r²SCAN run on niobium(II) sulfide (P3m1), fluorine dopant on a sulfur site (F_S), 1 out of 18 finished: density of states within about 0.4 eV of the Fermi level = 0.601 states/eV per atom
BEEF-vdW run on NpB6 (P4/mmm), neutral Np vacancy, 28-atom cell, B-rich (remark: doubtful: it includes the strain energy of another functional's geometry) finished: formation energy = 0.96 eV
r2SCAN+D3(BJ)-ATM run on ordered Sr2.5Ca0.5Zn2 (P4/mmm), (101)-oriented surface, 11.3 Å thick film finished: surface energy = 0.77 J/m2
r2SCAN+rVV10 run on SnGe4S4Se (Cm), neutral vacancy on the germanium sublattice (V_Ge) (site 1 of 4), supercell of 30 atoms finished: mean outward shift of the defect site's first shell of neighbours = 0.325 Å, largest shift of a host atom = 0.633 Å
r²SCAN run on CrTi4Zr2N7 (I4/mmm), manganese dopant on a titanium site (Mn_Ti) (site 1 of 2), 12.5% Mn-doped (remark: not the ground state) finished: lattice constant a = 3.086 Å, lattice constant c = 30.38 Å, mean distance from the doped site to its 6 nearest neighbours = 2.195 Å, change in volume per atom = 0.162 %
GGA-PBEsol run on Sn3Ge3Se4Te2 (Cm) finished: bulk modulus = 41 GPa
LAK run on Ti6Rh7Al16 (Fm-3m) (remark: doubtful: it includes the strain energy of another functional's geometry) finished: formation energy = -0.78 eV/atom
GGA-PBEsol run on vanadium(IV) selenide, iodine dopant on a selenium site (I_Se) in a sheet, 4.17% I-doped finished: calculated gap between filled and empty levels = 0.000 eV
HSE12 run on SnPo (F-43m), (110)-oriented surface, 12.7 Å thick film (remark: doubtful: this k-mesh is coarse for a metal) finished: electron affinity = 4.20 eV
GGA-PBEsol run on Sn2RuLa5, (010) slab, ~12 Å thick, indexed on the ordered crystal's axes, outermost La replaced by Y finished: work function = 3.19 eV
r²SCAN run on InTiO2 (C2/m) finished: volume = 14.3 Å³/atom
PET-OMat-S (machine-learned potential) run on AlZn (P4/nmm), (100)-oriented surface, 12.7 Å thick film finished: surface energy = 0.86 J/m2
HSE run on PbFCl-type NdSF finished: calculated band gap = 2.09 eV; vs experiment: optical gap 2.6 eV (tetragonal, PbFCl type, diffuse reflectance)
GGA-PBEsol run on WRu4Al3 (I4/mmm), (100) surface, 4.2 Å film (remark: doubtful) finished: density of states within about 0.2 eV of the Fermi level = 1.314 states/eV per atom
HISS run on AlCuTi2 (P3m1), neutral vacancy on the aluminum sublattice (V_Al) (next to 6 Al, 3 Cu and 3 Ti), supercell of 32 atoms finished: density of states within about 0.4 eV of the Fermi level = 0.600 states/eV per atom
HISS run on MnYCsBr6 (P312), (11-20)-oriented surface, 7.0 Å thick film finished: largest spin moment on one atom = 4.592 μB